Relaxed structures from a DFT study of these cases:
- an O vacancy with added H near the interface of amorphous Al2O3 on β-Ga2O3(-201)
- an O vacancy near the interface of amorphous Al2O3 on β-Ga2O3(-201)

They can include metastable forms and reference structures, such as a clean host or a free molecule. Learned potentials proposed many of the starting structures, and made any amorphous part.

A periodic cell (Al48Ga60HO161, charge +3), relaxed in r2SCAN:
270
Lattice="10.5862 0 0 0.3246 10.5813 0 0 0 25.3893" pbc="T T T"
Al 0.44 9.939 0.029
Ga 5.941 8.696 0.119
Ga 3.659 6.67 0.22
Ga 7.816 0.158 0.441
Ga 9.864 2.258 0.366
Ga 1.688 4.244 0.424
O 3.378 4.861 0.786
O 5.429 6.955 0.759
O 0.986 2.675 1.045
O 0.404 5.528 1.045
O 7.589 9.075 1.002
O 4.743 9.969 1.083
O 9.574 0.481 1.175
O 6.182 4.035 1.183
O 8.38 6.145 1.156
O 6.643 1.449 1.272
O 3.851 1.911 1.262
O 2.586 7.71 1.261
O 10.469 8.502 1.295
O 1.832 10.437 1.301
O 8.765 3.392 1.38
Ga 6.43 5.899 2.018
Ga 4.319 3.777 2.097
Ga 2.062 1.612 2.234
Ga 1.024 7.189 2.232
Ga 8.675 8.029 2.18
Ga 3.189 9.281 2.17
Ga 5.049 0.805 2.444
Ga 7.255 2.909 2.523
Ga 9.357 4.954 2.473
Ga 10.832 10.115 2.63
O 4.919 5.324 3.12
O 7.104 7.367 3.137
O 2.743 3.226 3.152
O 9.888 6.716 3.249
O 3.306 0.379 3.301
O 5.493 2.528 3.347
O 7.66 4.64 3.367
O 2.06 6.041 3.418
O 4.276 8.193 3.405
O 1.482 8.834 3.397
O 9.246 9.449 3.442
O 0.619 1.085 3.476
O 10.507 3.928 3.546
O 6.45 10.255 3.499
O 8.322 1.765 3.603
Ga 3.769 6.505 3.956
Ga 5.976 8.536 4.008
Ga 1.64 4.371 4.061
Ga 7.787 0.099 4.156
Ga 10.005 2.268 4.152
Ga 9.767 6.87 5.122
Ga 3.205 0.507 5.157
Ga 5.388 2.636 5.206
Ga 7.573 4.757 5.216
Ga 1.393 8.941 5.239
O 4.904 0.947 5.727
O 9.277 5.199 5.735
O 0.857 7.272 5.747
O 7.085 3.072 5.765
O 3.073 9.422 5.759
O 4.234 3.834 5.939
O 1.496 4.481 5.931
O 6.42 5.952 5.941
O 3.672 6.601 5.864
O 8.623 8.041 5.944
O 5.873 8.701 5.895
O 7.698 0.248 5.999
O 2.075 1.703 5.963
O 9.88 2.381 6.001
O 10.806 10.153 5.979
Ga 4.864 5.374 6.926
Ga 7.068 7.475 6.94
Ga 4.113 8.338 6.936
Ga 0.518 1.121 6.968
Ga 8.121 2.013 7.014
Ga 2.691 3.244 6.954
Ga 10.303 4.133 6.984
Ga 1.912 6.223 6.951
Ga 9.248 9.571 6.969
Ga 6.271 10.468 6.969
O 9.336 0.759 8.005
O 6.568 1.424 8.021
O 0.936 2.886 7.987
O 8.753 3.552 8.033
O 3.123 5.011 7.978
O 0.369 5.642 8.018
O 5.299 7.11 7.968
O 2.546 7.763 7.966
O 7.481 9.211 7.986
O 4.738 9.872 7.986
O 1.544 0.066 8.233
O 3.728 2.193 8.215
O 5.898 4.321 8.219
O 8.087 6.421 8.229
O 10.269 8.522 8.241
Ga 3.256 0.496 8.728
Ga 1.395 8.949 8.746
Ga 5.419 2.638 8.761
Ga 7.589 4.748 8.787
Ga 9.79 6.833 8.775
Ga 9.238 0.88 9.845
Ga 0.823 3.021 9.826
Ga 3.017 5.13 9.83
Ga 5.218 7.219 9.819
Ga 7.394 9.328 9.831
O 0.329 1.353 10.449
O 2.51 3.462 10.425
O 4.695 5.573 10.455
O 6.889 7.67 10.457
O 9.06 9.798 10.465
O 3.167 0.615 10.607
O 5.335 2.754 10.646
O 4.061 8.407 10.61
O 1.285 9.072 10.627
O 6.247 10.534 10.622
O 8.098 2.07 10.674
O 10.264 4.205 10.651
O 7.496 4.862 10.675
O 1.867 6.317 10.651
O 9.685 6.957 10.666
Ga 1.401 0.242 11.591
Ga 6.521 1.5 11.612
Ga 3.584 2.389 11.613
Ga 8.705 3.637 11.638
Ga 0.306 5.744 11.646
Ga 2.506 7.845 11.611
Ga 10.126 8.706 11.649
Ga 4.689 9.95 11.574
Ga 5.731 4.503 11.692
Ga 7.924 6.595 11.697
O 2.065 1.758 12.639
O 2.924 9.579 12.634
O 4.789 1.151 12.689
O 4.169 3.925 12.681
O 6.364 6.029 12.729
O 8.583 8.12 12.714
O 10.758 10.252 12.671
O 6.961 3.259 12.757
O 9.124 5.349 12.787
O 0.708 7.498 12.758
O 7.523 0.457 12.906
O 9.745 2.605 12.892
O 1.332 4.697 12.874
O 5.713 8.911 12.868
O 3.483 6.858 12.964
Ga 9.248 0.899 13.3
Ga 0.903 2.984 13.274
Ga 3.019 5.146 13.437
Ga 5.199 7.248 13.429
Ga 7.415 9.329 13.366
Al 4.698 1.185 14.449
Al 2.86 9.677 14.38
Al 6.904 3.327 14.524
Al 0.559 7.591 14.537
Al 9.143 5.381 14.575
O 4.49 10.126 14.929
O 1.437 0.291 15.101
O 6.319 1.725 15.08
O 10.747 5.943 15.105
O 2.117 8.254 15.146
O 9.239 0.988 15.17
O 0.912 2.91 15.158
O 8.558 3.747 15.189
O 5.71 4.464 15.242
O 3.652 2.324 15.329
O 2.928 5.097 15.268
O 7.975 6.52 15.324
O 5.333 7.331 15.316
O 7.36 9.414 15.289
O 9.978 8.737 15.382
Al 2.072 1.762 15.931
Al 6.359 5.994 15.944
Al 10.777 10.341 15.874
Al 9.925 2.745 16.012
Al 6.99 0.453 16.097
Al 4.07 3.931 16.095
Al 8.443 8.035 16.246
Al 5.462 8.952 16.2
Al 1.347 5.161 16.411
Al 2.27 8.289 16.963
O 5.516 0.042 17.055
O 10.514 1.366 17.15
O 10.447 4.146 17.128
O 3.874 9.008 17.246
O 1.448 6.769 17.335
O 6.791 8.151 17.337
O 1.008 9.522 17.347
H 9.036 0.896 17.431
O 2.504 4.07 17.355
O 8.085 0.591 17.457
O 2.546 1.048 17.52
O 6.721 5.438 17.571
O 9.29 7.189 17.638
O 4.939 3.668 17.699
Al 3.988 0.091 17.934
Al 0.998 0.463 18.258
Al 8.179 6.015 18.38
Al 6.532 3.873 18.674
Al 3.589 4.192 18.71
Al 0.276 7.427 18.704
Al 10.141 4.108 18.868
O 8.375 4.276 18.909
O 6.446 2.05 19.103
Al 6.578 8.303 19.116
Al 7.539 0.705 19.169
O 10.6 5.758 19.53
O 1.986 8.003 19.539
O 3.881 5.671 19.586
O 4.285 0.495 19.661
O 7.488 6.883 19.742
O 4.85 8.398 19.675
O 0.368 2.9 19.843
O 7.43 9.685 19.762
O 1.062 0.207 19.922
O 10.194 8.626 19.881
O 9.035 0.759 19.971
O 3.349 2.986 19.99
Al 3.468 7.282 20.098
Al 5.009 2.172 20.223
O 5.754 4.036 20.322
Al 1.817 3.098 20.837
Al 1.134 9.146 20.842
Al 4.348 9.75 20.794
Al 10.46 1.302 20.938
Al 9 9.617 20.925
Al 4.955 5.409 21.191
Al 0.244 5.831 21.298
Al 7.939 6.546 21.433
O 1.59 4.685 21.659
O 4.033 6.922 21.748
O 2.846 9.439 21.727
O 9.164 5.258 21.825
O 5.422 1.696 21.913
O 1.499 1.827 21.948
O 0.852 7.348 21.947
O 10.543 10.248 21.917
O 6.329 6.274 22.029
O 8.603 8.076 21.957
O 5.489 9.417 22.07
O 9.447 2.241 22.247
O 7.76 0.043 22.301
O 4.275 4.359 22.534
Al 6.108 0.173 22.739
Al 5.439 7.703 22.816
Al 8.842 3.757 22.919
Al 5.516 3.16 22.967
Al 2.644 4.779 23.116
Al 9.204 0.683 23.247
O 7.123 3.727 23.481
Al 3.059 9.432 23.542
Al 1.7 1.738 23.683
Al 0.961 7.381 23.698
Al 8.592 8.299 23.723
O 6.87 7.982 23.969
O 3.029 0.554 24.072
O 2.094 3.426 24.11
O 2.209 6.156 24.147
O 9.85 7.05 24.22
O 4.233 8.192 24.154
O 1.485 8.968 24.229
O 0.2 1.043 24.35
O 9.723 4.173 24.395
O 9.372 9.753 24.396
O 5.223 2.436 24.511
O 6.154 10.543 24.475
O 8.227 1.689 24.673
Al 4.435 0.938 25.195
Al 6.822 2.868 25.241
Al 9.578 5.674 25.298

A periodic cell (Al48Ga60HO161, charge +1), relaxed in r2SCAN:
270
Lattice="10.5862 0 0 0.3246 10.5813 0 0 0 25.3893" pbc="T T T"
Al 0.463 9.92 0.042
Ga 5.967 8.667 0.137
Ga 3.68 6.644 0.235
Ga 7.832 0.132 0.438
Ga 9.881 2.243 0.36
Ga 1.694 4.222 0.453
O 3.383 4.842 0.823
O 5.449 6.93 0.793
O 7.609 9.058 1.035
O 0.989 2.656 1.086
O 0.405 5.502 1.08
O 4.763 9.943 1.108
O 9.593 0.459 1.185
O 3.882 1.9 1.246
O 6.204 4.008 1.167
O 8.39 6.122 1.171
O 6.654 1.424 1.267
O 2.609 7.685 1.287
O 10.49 8.482 1.315
O 1.85 10.419 1.32
O 8.808 3.378 1.407
Ga 6.458 5.873 2.033
Ga 4.343 3.752 2.097
Ga 2.08 1.591 2.239
Ga 8.694 8.013 2.196
Ga 3.212 9.265 2.177
Ga 1.042 7.177 2.254
Ga 5.067 0.784 2.431
Ga 7.271 2.89 2.493
Ga 9.382 4.938 2.49
Ga 10.845 10.103 2.64
O 4.94 5.3 3.136
O 2.764 3.202 3.168
O 7.123 7.351 3.163
O 3.318 0.376 3.305
O 5.506 2.517 3.34
O 9.898 6.708 3.265
O 7.667 4.63 3.364
O 2.076 6.022 3.432
O 4.29 8.179 3.421
O 1.493 8.824 3.414
O 0.631 1.068 3.494
O 9.26 9.438 3.461
O 6.46 10.245 3.511
O 8.33 1.756 3.602
O 10.525 3.919 3.572
Ga 3.787 6.488 3.965
Ga 5.989 8.527 4.022
Ga 1.662 4.351 4.076
Ga 7.796 0.093 4.162
Ga 10.013 2.256 4.157
Ga 9.755 6.885 5.137
Ga 3.194 0.524 5.161
Ga 5.378 2.65 5.199
Ga 7.56 4.771 5.214
Ga 1.383 8.956 5.255
O 4.896 0.96 5.722
O 9.266 5.209 5.732
O 0.85 7.281 5.748
O 7.075 3.084 5.756
O 3.068 9.436 5.758
O 4.224 3.846 5.941
O 1.494 4.491 5.94
O 6.409 5.967 5.946
O 3.667 6.609 5.871
O 5.864 8.712 5.903
O 7.688 0.262 6.001
O 2.063 1.721 5.966
O 9.872 2.393 6.003
O 8.609 8.06 5.951
O 10.794 10.171 5.983
Ga 4.854 5.386 6.943
Ga 4.102 8.355 6.943
Ga 0.505 1.139 6.986
Ga 8.108 2.031 7.016
Ga 2.681 3.258 6.974
Ga 10.291 4.148 6.987
Ga 1.902 6.237 6.958
Ga 7.054 7.493 6.959
Ga 9.234 9.593 6.987
Ga 6.257 10.486 6.975
O 9.319 0.783 8.007
O 6.551 1.447 8.014
O 0.921 2.906 7.995
O 8.735 3.575 8.021
O 3.109 5.029 7.988
O 0.352 5.663 8.011
O 5.28 7.129 7.977
O 2.531 7.783 7.964
O 7.462 9.234 7.992
O 4.72 9.893 7.987
O 1.54 0.075 8.222
O 3.724 2.201 8.213
O 5.891 4.33 8.216
O 8.082 6.432 8.221
O 10.269 8.534 8.225
Ga 3.242 0.513 8.754
Ga 5.407 2.653 8.786
Ga 7.577 4.767 8.801
Ga 9.779 6.855 8.786
Ga 1.384 8.968 8.767
Ga 0.79 3.058 9.846
Ga 5.171 7.265 9.837
Ga 7.35 9.376 9.847
Ga 9.198 0.924 9.857
Ga 2.982 5.167 9.851
O 0.303 1.378 10.42
O 2.487 3.488 10.413
O 4.669 5.604 10.445
O 6.856 7.703 10.433
O 9.034 9.827 10.427
O 5.868 0.005 10.61
O 3.122 0.654 10.618
O 8.042 2.124 10.636
O 10.216 4.251 10.628
O 4.006 8.454 10.612
O 1.252 9.112 10.631
O 5.298 2.788 10.655
O 7.468 4.906 10.674
O 1.825 6.357 10.652
O 9.662 7.007 10.656
Ga 1.353 0.294 11.618
Ga 6.484 1.541 11.636
Ga 3.537 2.425 11.647
Ga 8.667 3.671 11.648
Ga 2.452 7.891 11.644
Ga 4.64 10.002 11.605
Ga 5.702 4.543 11.706
Ga 0.258 5.783 11.663
Ga 7.89 6.646 11.699
Ga 10.082 8.755 11.658
O 1.998 1.816 12.644
O 10.706 10.304 12.646
O 4.732 1.185 12.704
O 6.937 3.31 12.742
O 4.132 3.967 12.672
O 6.326 6.082 12.716
O 8.527 8.188 12.673
O 2.874 9.629 12.661
O 9.709 2.608 12.849
O 9.119 5.434 12.762
O 0.68 7.558 12.769
O 5.668 8.944 12.839
O 7.514 0.471 12.853
O 1.291 4.708 12.851
O 3.449 6.872 12.944
Ga 9.215 0.926 13.347
Ga 0.832 3.02 13.357
Ga 2.967 5.17 13.435
Ga 5.15 7.295 13.434
Ga 7.359 9.369 13.396
Al 2.782 9.753 14.422
Al 4.656 1.226 14.495
Al 6.904 3.381 14.533
Al 9.153 5.527 14.57
Al 0.552 7.673 14.571
O 6.289 1.761 14.996
O 4.434 10.176 14.959
O 1.284 0.27 15.147
O 8.569 3.902 15.08
O 0.193 6.01 15.111
O 9.049 1.046 15.212
O 0.766 2.932 15.198
O 5.684 4.538 15.207
O 2.147 8.264 15.151
O 2.892 5.076 15.25
O 8.022 6.714 15.29
O 5.33 7.399 15.292
O 7.241 9.521 15.257
O 3.534 2.326 15.356
O 9.976 8.793 15.384
Al 6.432 6.101 15.864
Al 1.88 1.736 15.996
Al 7.287 0.643 16.058
Al 4.072 3.921 16.08
Al 10.521 10.389 16.146
Al 9.729 2.806 16.166
Al 5.539 9.058 16.16
Al 1.392 5.199 16.433
Al 8.463 8.274 16.397
Al 2.309 8.33 16.95
O 5.592 0.171 17.11
O 0.078 1.412 17.125
O 10.537 4.21 17.175
O 8.721 10.237 17.221
O 6.748 8.126 17.336
O 3.926 9.033 17.253
O 2.695 4.2 17.416
O 6.939 5.335 17.359
O 1.504 6.803 17.351
O 1.023 9.493 17.448
O 2.574 1.05 17.553
O 5.138 3.511 17.658
O 9.315 7.216 17.699
Al 7.063 3.504 17.837
Al 4.006 0.091 17.93
Al 1.037 0.462 18.302
H 6.028 1.405 18.29
Al 8.226 5.97 18.366
Al 3.846 4.116 18.714
Al 0.333 7.42 18.708
Al 7.904 0.377 18.819
Al 10.227 4.101 18.901
O 8.464 4.253 18.921
O 6.542 1.76 19.06
Al 6.614 8.244 19.117
O 10.684 5.745 19.559
O 2.097 7.888 19.639
O 4.33 0.429 19.675
O 4.202 5.549 19.661
O 7.481 6.79 19.732
O 4.911 8.333 19.704
O 7.572 9.577 19.726
O 0.463 2.866 19.849
O 9.156 0.695 19.915
O 10.295 8.582 19.936
O 1.165 0.162 19.964
O 3.47 2.935 19.986
Al 3.606 7.154 20.123
Al 5.108 2.053 20.339
Al 1.925 3.072 20.825
Al 4.407 9.687 20.817
Al 10.543 1.262 20.939
Al 1.234 9.087 20.87
Al 9.066 9.562 20.939
O 5.816 3.653 20.956
Al 5.042 5.264 21.337
Al 0.321 5.812 21.314
Al 7.988 6.476 21.412
O 1.667 4.657 21.67
O 9.239 5.216 21.836
O 4.094 6.832 21.803
O 2.914 9.409 21.785
O 10.603 10.222 21.939
O 5.372 1.433 21.992
O 1.575 1.819 21.959
O 0.898 7.316 22.01
O 8.646 8.009 21.959
O 6.41 6.201 22.082
O 5.562 9.279 22.076
O 9.5 2.194 22.246
O 8.142 10.547 22.318
O 4.289 4.366 22.745
Al 6.159 0.032 22.765
Al 5.612 3.102 22.788
Al 5.482 7.611 22.841
Al 8.894 3.717 22.911
Al 9.255 0.637 23.243
Al 2.655 4.745 23.177
O 7.193 3.678 23.495
Al 3.099 9.393 23.581
Al 1.738 1.706 23.692
Al 0.98 7.351 23.748
Al 8.626 8.253 23.719
O 6.912 7.932 24.004
O 3.055 0.516 24.109
O 2.064 3.394 24.155
O 2.202 6.119 24.216
O 4.268 8.14 24.191
O 9.87 7.011 24.254
O 1.521 8.935 24.272
O 0.237 1.01 24.364
O 5.277 2.392 24.422
O 9.758 4.126 24.415
O 9.409 9.707 24.41
O 6.194 10.471 24.51
O 8.261 1.649 24.681
Al 4.488 0.948 25.164
Al 6.824 2.861 25.17
Al 9.586 5.63 25.316

A periodic cell (Al48Ga60HO161, charge +1), relaxed in r2SCAN:
270
Lattice="10.5862 0 0 0.3246 10.5813 0 0 0 25.3893" pbc="T T T"
Al 0.475 9.931 0.034
Ga 5.981 8.676 0.126
Ga 3.691 6.653 0.222
Ga 9.89 2.254 0.349
Ga 7.841 0.139 0.424
Ga 1.702 4.232 0.443
O 3.389 4.852 0.828
O 5.459 6.939 0.792
O 7.613 9.073 1.043
O 0.995 2.671 1.091
O 0.41 5.512 1.077
O 4.774 9.948 1.105
O 9.602 0.467 1.183
O 3.892 1.909 1.237
O 6.214 4.013 1.157
O 8.398 6.13 1.165
O 6.66 1.428 1.263
O 2.62 7.687 1.287
O 10.498 8.489 1.314
O 1.859 10.426 1.318
O 8.825 3.382 1.414
Ga 6.468 5.878 2.022
Ga 4.35 3.756 2.087
Ga 2.087 1.598 2.231
Ga 1.048 7.181 2.244
Ga 8.7 8.019 2.187
Ga 3.223 9.272 2.164
Ga 5.078 0.787 2.416
Ga 7.279 2.893 2.477
Ga 9.391 4.942 2.479
Ga 10.851 10.108 2.632
O 4.949 5.303 3.134
O 2.775 3.203 3.171
O 7.131 7.354 3.163
O 3.325 0.382 3.298
O 5.513 2.522 3.333
O 9.901 6.712 3.261
O 7.672 4.635 3.356
O 2.077 6.028 3.434
O 4.292 8.187 3.423
O 1.497 8.828 3.41
O 0.639 1.072 3.496
O 9.268 9.442 3.463
O 6.46 10.255 3.516
O 8.33 1.765 3.605
O 10.526 3.928 3.579
Ga 3.791 6.492 3.951
Ga 5.994 8.532 4.01
Ga 10.016 2.261 4.147
Ga 1.668 4.353 4.069
Ga 7.801 0.098 4.154
Ga 3.193 0.525 5.149
Ga 9.752 6.887 5.126
Ga 5.377 2.653 5.186
Ga 7.557 4.774 5.199
Ga 1.381 8.956 5.245
O 4.89 0.968 5.727
O 9.258 5.216 5.737
O 7.069 3.092 5.76
O 0.842 7.286 5.752
O 3.061 9.444 5.764
O 4.22 3.845 5.938
O 1.49 4.489 5.938
O 6.407 5.966 5.945
O 3.662 6.611 5.865
O 8.606 8.061 5.948
O 5.859 8.716 5.898
O 7.687 0.266 5.998
O 2.063 1.716 5.969
O 9.87 2.393 6
O 10.794 10.169 5.986
Ga 4.846 5.388 6.93
Ga 7.048 7.498 6.947
Ga 4.097 8.355 6.934
Ga 0.504 1.137 6.979
Ga 8.105 2.031 7.006
Ga 2.679 3.256 6.967
Ga 10.288 4.146 6.978
Ga 1.897 6.236 6.95
Ga 9.231 9.593 6.978
Ga 6.253 10.488 6.967
O 9.316 0.782 8.007
O 6.551 1.446 8.018
O 0.915 2.902 7.994
O 8.732 3.573 8.024
O 3.1 5.027 7.983
O 0.349 5.657 8.015
O 5.272 7.13 7.97
O 2.527 7.78 7.966
O 7.456 9.238 7.986
O 4.718 9.892 7.989
O 1.528 0.081 8.241
O 3.713 2.201 8.218
O 5.875 4.331 8.211
O 8.074 6.441 8.215
O 10.262 8.537 8.226
Ga 3.237 0.51 8.753
Ga 5.399 2.65 8.778
Ga 7.563 4.774 8.767
Ga 9.774 6.856 8.775
Ga 1.379 8.965 8.764
Ga 0.79 3.045 9.839
Ga 2.966 5.164 9.842
Ga 5.151 7.269 9.826
Ga 7.332 9.377 9.837
Ga 9.192 0.905 9.851
O 2.478 3.486 10.416
O 4.652 5.606 10.434
O 6.839 7.704 10.419
O 9.017 9.817 10.429
O 0.275 1.388 10.455
O 5.853 0 10.617
O 3.108 0.652 10.624
O 10.216 4.224 10.649
O 7.455 4.9 10.648
O 9.655 6.995 10.648
O 3.987 8.452 10.613
O 1.237 9.103 10.633
O 8.045 2.101 10.66
O 5.289 2.783 10.651
O 1.813 6.346 10.664
Ga 1.346 0.28 11.614
Ga 6.464 1.531 11.645
Ga 3.523 2.419 11.648
Ga 8.642 3.67 11.584
Ga 4.626 9.99 11.614
Ga 5.675 4.543 11.684
Ga 0.251 5.775 11.668
Ga 7.871 6.649 11.671
Ga 2.441 7.882 11.654
Ga 10.072 8.743 11.654
O 1.97 1.813 12.643
O 10.689 10.31 12.635
O 4.713 1.182 12.711
O 6.904 3.303 12.732
O 4.118 3.962 12.672
O 9.107 5.441 12.74
O 6.318 6.071 12.694
O 8.519 8.172 12.669
O 2.853 9.621 12.663
O 0.668 7.557 12.784
O 5.66 8.921 12.832
O 7.498 0.463 12.864
O 1.274 4.692 12.868
O 3.442 6.858 12.948
O 9.629 2.668 12.988
Ga 9.199 0.883 13.388
Ga 0.849 3.007 13.413
Ga 5.146 7.273 13.449
Ga 7.347 9.35 13.396
Ga 2.954 5.163 13.453
H 9.026 3.359 14.052
Al 2.759 9.744 14.43
Al 4.623 1.207 14.51
Al 6.758 3.388 14.512
Al 9.132 5.62 14.529
Al 0.557 7.676 14.597
O 8.569 3.87 14.87
O 4.414 10.154 14.933
O 6.258 1.758 15.009
O 10.751 6.011 15.109
O 1.262 0.26 15.15
O 9.031 1.018 15.235
O 0.71 2.909 15.244
O 5.638 4.57 15.21
O 2.149 8.253 15.166
O 7.248 9.475 15.247
O 2.855 5.052 15.262
O 7.982 6.697 15.302
O 5.301 7.383 15.301
O 3.502 2.321 15.352
O 9.961 8.777 15.406
Al 6.403 6.112 15.947
Al 1.858 1.713 16.02
Al 7.224 0.59 16.088
Al 4.039 3.909 16.118
Al 5.514 9.041 16.16
Al 10.481 10.367 16.198
Al 9.695 2.729 16.357
Al 8.445 8.266 16.424
Al 1.373 5.184 16.462
O 5.608 0.107 17.027
Al 2.325 8.321 16.976
O 0.101 1.372 17.166
O 10.511 4.208 17.207
O 1.495 6.795 17.344
O 6.731 8.063 17.329
O 3.933 9.045 17.261
O 8.688 10.261 17.252
O 2.664 4.192 17.441
O 6.975 5.255 17.363
O 1.021 9.469 17.459
O 2.598 1.031 17.551
O 5.109 3.525 17.64
O 9.307 7.198 17.704
Al 4.084 0.133 17.925
Al 7.059 3.385 17.982
Al 1.082 0.42 18.318
Al 8.225 5.937 18.381
Al 3.843 4.116 18.729
Al 0.336 7.418 18.711
Al 7.812 0.482 18.869
Al 10.237 4.111 18.951
O 8.486 4.258 18.998
O 6.683 1.898 19.077
Al 6.622 8.248 19.122
O 10.717 5.751 19.571
O 2.11 7.896 19.62
O 4.406 0.439 19.657
O 4.199 5.564 19.657
O 7.483 6.792 19.729
O 4.922 8.341 19.709
O 7.553 9.597 19.726
O 9.172 0.661 19.908
O 0.491 2.86 19.857
O 10.31 8.576 19.936
O 1.195 0.154 19.978
O 3.514 2.928 19.991
Al 3.616 7.17 20.127
Al 5.266 2.066 20.249
Al 1.969 3.057 20.823
Al 4.433 9.716 20.805
Al 10.553 1.26 20.929
O 5.847 3.705 20.949
Al 1.247 9.083 20.875
Al 9.078 9.577 20.903
Al 5.054 5.284 21.334
Al 0.347 5.815 21.323
Al 8.002 6.477 21.406
O 1.686 4.651 21.67
O 9.262 5.224 21.843
O 4.105 6.846 21.805
O 2.936 9.412 21.774
O 5.441 1.458 21.947
O 8.663 8.012 21.94
O 10.623 10.221 21.94
O 1.591 1.816 21.961
O 0.927 7.323 22.009
O 6.423 6.222 22.084
O 5.567 9.301 22.083
O 9.514 2.195 22.242
O 8.165 10.533 22.324
O 4.307 4.381 22.745
Al 6.18 0.054 22.751
Al 5.63 3.115 22.75
Al 5.498 7.628 22.834
Al 8.91 3.721 22.904
Al 9.275 0.635 23.231
Al 2.673 4.746 23.173
O 7.209 3.69 23.486
Al 3.118 9.399 23.568
Al 1.753 1.71 23.687
Al 0.998 7.36 23.747
Al 8.64 8.273 23.693
O 6.931 7.947 24.001
O 3.07 0.521 24.104
O 2.079 3.398 24.156
O 2.213 6.12 24.217
O 9.884 7.025 24.246
O 4.283 8.148 24.194
O 1.541 8.943 24.271
O 0.251 1.019 24.366
O 5.286 2.401 24.396
O 9.769 4.13 24.417
O 9.425 9.715 24.413
O 6.212 10.485 24.504
O 8.271 1.661 24.68
Al 4.503 0.962 25.147
Al 6.829 2.873 25.144
Al 9.594 5.643 25.304
